Relaxed structures from a DFT study of interstitial H at the threading screw (c-type) dislocation in ZnO (P63mc)

They can include metastable forms and reference structures, such as a clean host or a free molecule. Learned potentials proposed many of the starting structures, and made any amorphous part.

The defect in the perfect supercell (HO336Zn336, charge +1), relaxed in r2SCAN:
673
Lattice="17.7938 -19.6126 0 21.0291 19.6126 0 0 0 10.4225" pbc="T T T"
Zn 17.766 -17.886 0.041
Zn 16.029 -14.893 0.042
Zn 22.784 -14.945 0.017
Zn 17.787 -12.125 0.03
Zn 24.289 -12.126 0.012
Zn 21.093 -12.022 0.017
Zn 16.173 -9.328 0
Zn 19.402 -9.308 0.011
Zn 22.673 -9.296 0.005
Zn 4.861 -0.942 0
Zn 6.493 1.845 0.011
Zn 3.247 1.855 0.03
Zn 8.139 4.673 0.005
Zn 20.023 -14.594 0.312
O 17.799 -17.735 1.991
O 16.184 -14.941 1.991
O 22.639 -14.942 1.992
O 11.323 -12.14 1.965
O 14.56 -12.142 1.974
O 17.798 -12.14 2.003
O 21.024 -12.147 1.992
O 24.262 -12.142 1.988
O 9.705 -9.338 1.962
O 12.941 -9.339 1.968
O 16.175 -9.339 1.978
O 19.413 -9.342 1.987
O 22.648 -9.339 1.981
O 25.882 -9.339 1.971
O 8.087 -6.536 1.962
O 11.322 -6.537 1.963
O 14.558 -6.537 1.966
O 17.793 -6.538 1.971
O 21.029 -6.537 1.969
O 24.266 -6.536 1.967
O 27.5 -6.537 1.962
O 30.735 -6.537 1.958
O 6.469 -3.735 1.966
O 9.705 -3.735 1.964
O 12.94 -3.735 1.963
O 16.175 -3.735 1.963
O 19.41 -3.735 1.962
O 22.646 -3.734 1.961
O 25.882 -3.734 1.959
O 29.117 -3.735 1.958
O 32.352 -3.736 1.958
O 1.617 -0.929 1.974
O 4.851 -0.933 1.978
O 8.087 -0.933 1.971
O 11.322 -0.933 1.964
O 14.558 -0.933 1.961
O 17.793 -0.933 1.958
O 21.028 -0.932 1.957
O 24.263 -0.932 1.956
O 27.499 -0.932 1.956
O 30.734 -0.933 1.958
O 33.97 -0.934 1.962
O 37.206 -0.933 1.968
O 3.238 1.873 2.003
O 6.469 1.872 1.988
O 9.706 1.87 1.97
O 12.941 1.869 1.962
O 16.176 1.869 1.958
O 19.411 1.87 1.955
O 22.645 1.87 1.954
O 25.88 1.87 1.955
O 29.115 1.87 1.957
O 32.351 1.87 1.962
O 35.587 1.869 1.967
O 8.089 4.673 1.982
O 11.325 4.672 1.967
O 14.56 4.672 1.959
O 17.794 4.672 1.955
O 21.028 4.672 1.954
O 24.262 4.673 1.954
O 27.497 4.673 1.956
O 30.732 4.673 1.961
O 33.969 4.672 1.968
O 9.705 7.473 1.971
O 12.941 7.473 1.962
O 16.177 7.473 1.956
O 19.411 7.473 1.954
O 22.646 7.474 1.954
O 25.881 7.474 1.955
O 29.116 7.474 1.958
O 11.323 10.274 1.963
O 14.559 10.274 1.958
O 17.794 10.274 1.956
O 21.029 10.275 1.956
O 24.263 10.276 1.956
O 27.498 10.275 1.958
O 16.176 13.075 1.958
O 19.411 13.076 1.958
O 22.646 13.077 1.959
O 25.881 13.077 1.961
O 17.793 15.876 1.961
O 21.029 15.879 1.964
O 24.263 15.88 1.967
O 19.455 -14.917 2.086
Zn 14.539 -15.884 2.605
Zn 17.795 -15.874 2.622
Zn 12.931 -13.071 2.599
Zn 16.167 -13.059 2.622
Zn 22.657 -13.068 2.633
Zn 11.317 -10.27 2.593
Zn 14.552 -10.266 2.604
Zn 17.788 -10.254 2.619
Zn 21.035 -10.255 2.623
Zn 24.273 -10.265 2.61
Zn 27.505 -10.269 2.597
Zn 9.703 -7.47 2.59
Zn 12.938 -7.467 2.593
Zn 16.173 -7.463 2.599
Zn 19.412 -7.459 2.603
Zn 22.65 -7.459 2.6
Zn 25.886 -7.466 2.594
Zn 29.119 -7.469 2.589
Zn 4.853 -4.673 2.592
Zn 8.089 -4.671 2.591
Zn 11.323 -4.668 2.591
Zn 14.558 -4.666 2.591
Zn 17.793 -4.663 2.592
Zn 21.029 -4.662 2.591
Zn 24.265 -4.662 2.59
Zn 27.499 -4.667 2.587
Zn 30.733 -4.67 2.585
Zn 3.237 -1.875 2.603
Zn 6.475 -1.874 2.599
Zn 9.71 -1.87 2.594
Zn 12.943 -1.867 2.59
Zn 16.177 -1.864 2.588
Zn 19.411 -1.863 2.586
Zn 22.646 -1.863 2.585
Zn 25.88 -1.864 2.584
Zn 29.113 -1.867 2.584
Zn 32.346 -1.871 2.586
Zn 35.58 -1.875 2.592
Zn 1.626 0.92 2.622
Zn 4.866 0.92 2.618
Zn 8.098 0.93 2.603
Zn 11.33 0.933 2.593
Zn 14.562 0.935 2.587
Zn 17.795 0.937 2.584
Zn 21.028 0.937 2.583
Zn 24.262 0.937 2.582
Zn 27.494 0.936 2.583
Zn 30.726 0.933 2.586
Zn 33.958 0.929 2.592
Zn 37.188 0.924 2.604
Zn 6.489 3.734 2.623
Zn 9.718 3.735 2.601
Zn 12.948 3.736 2.59
Zn 16.18 3.737 2.585
Zn 19.412 3.738 2.582
Zn 22.645 3.738 2.581
Zn 25.877 3.738 2.582
Zn 29.109 3.737 2.585
Zn 32.34 3.736 2.592
Zn 8.098 6.543 2.61
Zn 11.33 6.54 2.594
Zn 14.563 6.539 2.587
Zn 17.795 6.539 2.583
Zn 21.029 6.539 2.581
Zn 24.262 6.539 2.582
Zn 27.495 6.54 2.584
Zn 30.727 6.541 2.589
Zn 12.944 9.341 2.588
Zn 16.178 9.34 2.584
Zn 19.412 9.339 2.583
Zn 22.645 9.34 2.583
Zn 25.879 9.34 2.584
Zn 29.113 9.341 2.587
Zn 14.558 12.14 2.586
Zn 17.794 12.139 2.585
Zn 21.028 12.139 2.585
Zn 24.263 12.14 2.586
Zn 27.498 12.141 2.588
Zn 16.172 14.939 2.586
Zn 19.41 14.938 2.589
Zn 22.646 14.939 2.591
Zn 21.027 17.737 2.598
Zn 21.084 -15.919 2.713
Zn 19.401 -13.005 2.712
O 14.547 -15.881 4.577
O 17.796 -15.874 4.606
O 12.941 -13.073 4.576
O 16.178 -13.063 4.594
O 22.645 -13.075 4.608
O 11.324 -10.272 4.571
O 14.559 -10.271 4.581
O 17.794 -10.273 4.596
O 21.03 -10.274 4.598
O 24.264 -10.274 4.586
O 27.498 -10.273 4.574
O 9.706 -7.47 4.568
O 12.942 -7.47 4.571
O 16.177 -7.47 4.577
O 19.412 -7.47 4.58
O 22.646 -7.468 4.577
O 25.88 -7.471 4.572
O 29.115 -7.472 4.566
O 4.854 -4.668 4.57
O 8.089 -4.668 4.569
O 11.324 -4.669 4.569
O 14.559 -4.669 4.569
O 17.794 -4.668 4.57
O 21.028 -4.667 4.569
O 24.263 -4.667 4.567
O 27.497 -4.669 4.565
O 30.731 -4.67 4.563
O 3.236 -1.866 4.581
O 6.471 -1.866 4.577
O 9.707 -1.867 4.571
O 12.942 -1.867 4.568
O 16.176 -1.867 4.565
O 19.411 -1.866 4.564
O 22.645 -1.866 4.563
O 25.879 -1.866 4.562
O 29.113 -1.868 4.562
O 32.347 -1.869 4.564
O 35.583 -1.87 4.569
O 1.628 0.932 4.594
O 4.852 0.936 4.595
O 8.089 0.935 4.58
O 11.325 0.934 4.57
O 14.56 0.935 4.565
O 17.794 0.935 4.562
O 21.028 0.936 4.56
O 24.262 0.936 4.56
O 27.496 0.935 4.561
O 30.73 0.934 4.564
O 33.964 0.932 4.569
O 37.195 0.929 4.576
O 6.47 3.739 4.598
O 9.709 3.735 4.577
O 12.943 3.736 4.568
O 16.177 3.737 4.563
O 19.411 3.737 4.56
O 22.645 3.738 4.559
O 25.879 3.738 4.56
O 29.112 3.737 4.563
O 32.346 3.735 4.568
O 8.087 6.539 4.586
O 11.322 6.538 4.572
O 14.558 6.539 4.564
O 17.794 6.539 4.561
O 21.029 6.54 4.559
O 24.263 6.54 4.56
O 27.498 6.54 4.562
O 30.734 6.539 4.567
O 12.939 9.339 4.566
O 16.176 9.341 4.562
O 19.411 9.341 4.561
O 22.646 9.342 4.561
O 25.882 9.342 4.562
O 29.117 9.341 4.565
O 14.556 12.141 4.563
O 17.793 12.142 4.563
O 21.029 12.143 4.563
O 24.264 12.144 4.564
O 27.5 12.143 4.566
O 16.172 14.942 4.564
O 19.411 14.944 4.566
O 22.647 14.946 4.569
O 21.029 17.747 4.576
O 21.038 -15.879 4.663
O 19.413 -13.064 4.662
Zn 17.787 -17.772 5.186
Zn 16.148 -14.933 5.186
Zn 19.414 -14.94 5.245
Zn 11.314 -12.137 5.198
Zn 14.544 -12.131 5.214
Zn 24.276 -12.133 5.222
Zn 9.702 -9.337 5.195
Zn 12.934 -9.333 5.201
Zn 16.17 -9.329 5.213
Zn 19.41 -9.327 5.216
Zn 22.655 -9.326 5.21
Zn 25.888 -9.333 5.205
Zn 8.087 -6.538 5.195
Zn 11.321 -6.535 5.196
Zn 14.556 -6.532 5.2
Zn 17.792 -6.529 5.203
Zn 21.03 -6.528 5.203
Zn 24.268 -6.529 5.199
Zn 27.501 -6.534 5.195
Zn 30.734 -6.538 5.191
Zn 6.473 -3.74 5.199
Zn 9.707 -3.737 5.197
Zn 12.942 -3.733 5.196
Zn 16.176 -3.731 5.196
Zn 19.411 -3.729 5.195
Zn 22.646 -3.729 5.194
Zn 25.882 -3.731 5.192
Zn 29.114 -3.735 5.191
Zn 32.348 -3.739 5.191
Zn 1.618 -0.949 5.214
Zn 4.858 -0.943 5.212
Zn 8.094 -0.938 5.203
Zn 11.327 -0.934 5.197
Zn 14.561 -0.932 5.193
Zn 17.794 -0.93 5.191
Zn 21.028 -0.929 5.19
Zn 24.262 -0.93 5.189
Zn 27.496 -0.932 5.189
Zn 30.728 -0.935 5.19
Zn 33.961 -0.94 5.194
Zn 37.197 -0.949 5.201
Zn 6.48 1.862 5.216
Zn 9.714 1.866 5.204
Zn 12.946 1.869 5.195
Zn 16.178 1.87 5.191
Zn 19.412 1.871 5.188
Zn 22.645 1.871 5.187
Zn 25.877 1.871 5.188
Zn 29.109 1.869 5.19
Zn 32.34 1.866 5.194
Zn 35.572 1.86 5.204
Zn 8.104 4.672 5.211
Zn 11.333 4.671 5.199
Zn 14.564 4.671 5.192
Zn 17.796 4.672 5.188
Zn 21.028 4.672 5.187
Zn 24.261 4.672 5.187
Zn 27.492 4.672 5.189
Zn 30.723 4.672 5.192
Zn 33.95 4.673 5.201
Zn 9.714 7.476 5.205
Zn 12.945 7.473 5.195
Zn 16.178 7.473 5.19
Zn 19.412 7.473 5.188
Zn 22.645 7.473 5.187
Zn 25.878 7.473 5.189
Zn 29.111 7.474 5.192
Zn 11.327 10.276 5.196
Zn 14.56 10.273 5.191
Zn 17.794 10.273 5.189
Zn 21.028 10.273 5.189
Zn 24.263 10.273 5.189
Zn 27.497 10.274 5.191
Zn 16.174 13.071 5.19
Zn 19.41 13.072 5.191
Zn 22.646 13.072 5.193
Zn 25.882 13.073 5.194
Zn 17.789 15.869 5.193
Zn 21.027 15.87 5.198
Zn 24.265 15.87 5.2
Zn 22.672 -14.933 5.256
Zn 17.777 -12.122 5.253
Zn 21.049 -12.124 5.256
Zn 3.243 1.845 5.253
O 17.783 -17.785 7.171
O 19.39 -14.955 7.244
O 16.134 -14.93 7.171
O 22.651 -14.94 7.234
O 11.319 -12.137 7.177
O 14.553 -12.137 7.193
O 17.794 -12.145 7.23
O 21.033 -12.138 7.234
O 24.266 -12.139 7.202
O 9.704 -9.337 7.173
O 12.939 -9.337 7.179
O 16.177 -9.34 7.191
O 19.407 -9.336 7.194
O 22.652 -9.333 7.188
O 25.884 -9.337 7.183
O 8.087 -6.536 7.173
O 11.322 -6.536 7.174
O 14.558 -6.537 7.178
O 17.792 -6.535 7.181
O 21.028 -6.535 7.181
O 24.267 -6.533 7.176
O 27.5 -6.536 7.173
O 30.734 -6.538 7.169
O 6.47 -3.734 7.178
O 9.705 -3.736 7.175
O 12.94 -3.735 7.174
O 16.175 -3.734 7.173
O 19.41 -3.734 7.173
O 22.646 -3.733 7.172
O 25.883 -3.733 7.17
O 29.116 -3.735 7.169
O 32.35 -3.738 7.169
O 1.617 -0.938 7.192
O 4.852 -0.931 7.191
O 8.088 -0.935 7.181
O 11.323 -0.934 7.175
O 14.558 -0.933 7.171
O 17.793 -0.932 7.169
O 21.028 -0.932 7.168
O 24.263 -0.932 7.167
O 27.498 -0.932 7.167
O 30.732 -0.934 7.168
O 33.965 -0.937 7.172
O 37.199 -0.95 7.179
O 3.232 1.872 7.23
O 6.471 1.864 7.194
O 9.707 1.868 7.182
O 12.942 1.869 7.173
O 16.176 1.869 7.168
O 19.411 1.87 7.166
O 22.645 1.87 7.165
O 25.879 1.87 7.166
O 29.113 1.87 7.168
O 32.346 1.868 7.172
O 35.581 1.865 7.183
O 8.097 4.673 7.188
O 11.328 4.672 7.177
O 14.561 4.671 7.17
O 17.794 4.672 7.166
O 21.028 4.672 7.165
O 24.261 4.673 7.165
O 27.494 4.673 7.166
O 30.724 4.674 7.17
O 33.951 4.675 7.179
O 9.708 7.473 7.183
O 12.942 7.473 7.173
O 16.177 7.473 7.168
O 19.411 7.473 7.165
O 22.645 7.474 7.165
O 25.88 7.474 7.166
O 29.114 7.475 7.17
O 11.324 10.274 7.174
O 14.559 10.273 7.169
O 17.794 10.274 7.167
O 21.029 10.274 7.167
O 24.263 10.275 7.168
O 27.498 10.275 7.169
O 16.175 13.072 7.168
O 19.411 13.074 7.169
O 22.646 13.076 7.171
O 25.881 13.076 7.172
O 17.791 15.869 7.171
O 21.029 15.874 7.176
O 24.264 15.876 7.178
Zn 17.733 -15.91 7.642
Zn 14.519 -15.883 7.803
Zn 21.033 -15.876 7.833
Zn 12.926 -13.07 7.808
Zn 16.159 -13.066 7.823
Zn 19.413 -13.071 7.833
Zn 22.662 -13.065 7.844
Zn 11.317 -10.268 7.803
Zn 14.551 -10.262 7.812
Zn 17.791 -10.258 7.831
Zn 24.272 -10.262 7.817
Zn 27.506 -10.269 7.807
Zn 21.033 -10.245 7.813
Zn 9.703 -7.469 7.801
Zn 12.937 -7.466 7.804
Zn 16.174 -7.463 7.809
Zn 19.41 -7.457 7.812
Zn 22.651 -7.456 7.807
Zn 25.885 -7.464 7.804
Zn 29.119 -7.469 7.799
Zn 4.854 -4.674 7.803
Zn 8.089 -4.671 7.802
Zn 11.324 -4.668 7.802
Zn 14.558 -4.665 7.802
Zn 17.793 -4.661 7.803
Zn 21.029 -4.66 7.802
Zn 24.265 -4.661 7.8
Zn 27.499 -4.666 7.798
Zn 30.731 -4.671 7.796
Zn 3.24 -1.878 7.811
Zn 6.476 -1.873 7.809
Zn 9.711 -1.87 7.804
Zn 12.944 -1.867 7.801
Zn 16.177 -1.864 7.798
Zn 19.411 -1.862 7.797
Zn 22.645 -1.862 7.796
Zn 25.88 -1.863 7.795
Zn 29.111 -1.868 7.795
Zn 32.343 -1.873 7.797
Zn 35.573 -1.884 7.8
Zn 1.615 0.918 7.823
Zn 4.864 0.926 7.831
Zn 8.099 0.927 7.812
Zn 11.331 0.932 7.804
Zn 14.562 0.935 7.798
Zn 17.795 0.937 7.795
Zn 21.028 0.937 7.794
Zn 24.261 0.937 7.793
Zn 27.493 0.936 7.794
Zn 30.723 0.931 7.797
Zn 33.951 0.925 7.801
Zn 37.179 0.906 7.804
Zn 6.497 3.727 7.813
Zn 9.722 3.734 7.808
Zn 12.95 3.736 7.8
Zn 16.18 3.737 7.796
Zn 19.412 3.738 7.793
Zn 22.644 3.738 7.792
Zn 25.875 3.738 7.793
Zn 29.104 3.737 7.796
Zn 32.328 3.733 7.8
Zn 8.101 6.54 7.817
Zn 11.331 6.539 7.805
Zn 14.563 6.539 7.798
Zn 17.796 6.539 7.794
Zn 21.029 6.539 7.793
Zn 24.261 6.539 7.793
Zn 27.494 6.54 7.795
Zn 30.725 6.541 7.8
Zn 12.944 9.34 7.799
Zn 16.178 9.339 7.795
Zn 19.412 9.339 7.794
Zn 22.646 9.339 7.794
Zn 25.879 9.34 7.795
Zn 29.113 9.342 7.798
Zn 14.557 12.139 7.796
Zn 17.793 12.138 7.796
Zn 21.028 12.138 7.796
Zn 24.264 12.139 7.798
Zn 27.498 12.141 7.799
Zn 16.17 14.935 7.797
Zn 19.408 14.936 7.799
Zn 22.647 14.937 7.802
Zn 21.024 17.732 7.808
O 17.584 -15.992 9.703
O 14.516 -15.889 9.785
O 21.086 -15.866 9.83
O 12.943 -13.075 9.788
O 16.184 -13.072 9.807
O 22.644 -13.076 9.831
O 19.447 -13.037 9.831
O 11.325 -10.272 9.782
O 14.561 -10.267 9.79
O 17.799 -10.275 9.81
O 24.263 -10.27 9.797
O 27.498 -10.273 9.785
O 21.037 -10.213 9.793
O 9.707 -7.47 9.779
O 12.942 -7.47 9.783
O 16.178 -7.47 9.788
O 19.409 -7.458 9.79
O 25.881 -7.469 9.783
O 29.115 -7.472 9.777
O 22.651 -7.449 9.785
O 4.854 -4.668 9.781
O 8.089 -4.669 9.78
O 11.325 -4.67 9.78
O 14.56 -4.669 9.78
O 17.793 -4.664 9.781
O 21.028 -4.662 9.78
O 24.265 -4.66 9.777
O 27.497 -4.669 9.776
O 30.73 -4.672 9.774
O 3.24 -1.866 9.79
O 6.473 -1.866 9.788
O 9.71 -1.871 9.782
O 12.944 -1.869 9.779
O 16.177 -1.866 9.777
O 19.411 -1.864 9.775
O 22.645 -1.863 9.774
O 25.879 -1.864 9.773
O 29.111 -1.869 9.773
O 32.343 -1.872 9.775
O 35.572 -1.88 9.778
O 1.624 0.943 9.807
O 4.855 0.94 9.81
O 8.099 0.926 9.79
O 11.33 0.931 9.781
O 14.562 0.934 9.776
O 17.794 0.936 9.773
O 21.028 0.937 9.772
O 24.261 0.937 9.771
O 27.494 0.935 9.772
O 30.724 0.931 9.774
O 33.953 0.926 9.779
O 37.175 0.909 9.786
O 6.529 3.714 9.793
O 9.728 3.73 9.786
O 12.95 3.735 9.778
O 16.18 3.737 9.773
O 19.412 3.738 9.771
O 22.645 3.738 9.77
O 25.877 3.738 9.771
O 29.107 3.736 9.774
O 32.33 3.731 9.778
O 8.089 6.537 9.797
O 11.325 6.538 9.783
O 14.56 6.539 9.776
O 17.794 6.54 9.772
O 21.029 6.54 9.771
O 24.263 6.541 9.771
O 27.498 6.54 9.773
O 30.734 6.539 9.778
O 12.94 9.339 9.777
O 16.176 9.341 9.774
O 19.412 9.342 9.772
O 22.647 9.342 9.772
O 25.882 9.342 9.773
O 29.118 9.342 9.776
O 14.555 12.139 9.774
O 17.793 12.142 9.774
O 21.029 12.144 9.774
O 24.265 12.144 9.776
O 27.5 12.143 9.777
O 16.169 14.938 9.775
O 19.411 14.945 9.778
O 22.647 14.947 9.781
O 21.029 17.75 9.788
H 18.391 -15.507 9.905
Zn 11.314 -12.136 10.409
Zn 14.542 -12.122 10.42
Zn 9.702 -9.337 10.406
Zn 12.935 -9.332 10.413
Zn 25.891 -9.331 10.415
Zn 8.088 -6.538 10.406
Zn 11.322 -6.536 10.408
Zn 14.557 -6.532 10.411
Zn 17.789 -6.522 10.415
Zn 21.029 -6.521 10.413
Zn 24.274 -6.519 10.412
Zn 27.502 -6.533 10.406
Zn 30.734 -6.539 10.403
Zn 6.473 -3.74 10.41
Zn 9.709 -3.739 10.409
Zn 12.942 -3.734 10.407
Zn 16.175 -3.728 10.407
Zn 19.41 -3.726 10.407
Zn 22.647 -3.726 10.405
Zn 25.884 -3.728 10.404
Zn 29.114 -3.735 10.402
Zn 32.346 -3.742 10.403
Zn 1.625 -0.955 10.419
Zn 37.183 -0.972 10.414
Zn 8.098 -0.944 10.416
Zn 11.329 -0.937 10.409
Zn 14.561 -0.931 10.405
Zn 17.794 -0.929 10.403
Zn 21.028 -0.928 10.401
Zn 24.262 -0.929 10.401
Zn 27.495 -0.931 10.401
Zn 30.725 -0.937 10.403
Zn 33.954 -0.945 10.407
Zn 9.72 1.862 10.414
Zn 12.949 1.868 10.407
Zn 16.18 1.87 10.402
Zn 19.412 1.872 10.4
Zn 22.644 1.872 10.399
Zn 25.876 1.871 10.399
Zn 29.106 1.869 10.401
Zn 32.333 1.862 10.407
Zn 35.556 1.851 10.414
Zn 11.345 4.672 10.412
Zn 14.568 4.672 10.404
Zn 17.797 4.672 10.4
Zn 21.028 4.673 10.398
Zn 24.26 4.673 10.399
Zn 27.489 4.673 10.401
Zn 30.713 4.673 10.406
Zn 33.922 4.672 10.414
Zn 9.718 7.477 10.416
Zn 12.947 7.473 10.406
Zn 16.179 7.473 10.401
Zn 19.412 7.473 10.399
Zn 22.645 7.473 10.399
Zn 25.878 7.474 10.4
Zn 29.111 7.475 10.403
Zn 11.328 10.276 10.408
Zn 14.56 10.272 10.403
Zn 17.794 10.272 10.4
Zn 21.029 10.273 10.4
Zn 24.263 10.274 10.401
Zn 27.497 10.274 10.403
Zn 16.173 13.068 10.402
Zn 19.411 13.071 10.402
Zn 22.646 13.073 10.404
Zn 25.882 13.072 10.405
Zn 17.785 15.861 10.406
Zn 21.028 15.869 10.409
Zn 24.267 15.869 10.412
